Simulation summary

CaBi2Al2O7 (space group #155)
functional: r²SCAN
formation energy: -2.40 eV/atom